* shorted FeCAP made of (001)-oriented Pca21 ZrO2 and W(110) electrodes, 8 cation planes thick, bcc W strained to fit the film, abrupt single-domain model, polarization counted from cubic fluorite, with 1/2 O added and 1/2 H added for each outermost cation at its top interface, polarized toward the top interface, at the interface that the polarization points toward: r2SCAN+rVV10 (remark: not checked against measurements) interfacial H–W contact density (H in the film, W in the electrode) 5.0 per nm², shortest H(film)–W(electrode) distance 1.77 Å, mean contact distance between the film's hydrogen and the electrode's tungsten atoms 1.91 Å, interfacial O–W contact density (O in the film, W in the electrode) 18.8 per nm², shortest O(film)–W(electrode) distance 2.02 Å, mean contact distance between the film's oxygen and the electrode's tungsten atoms 2.16 Å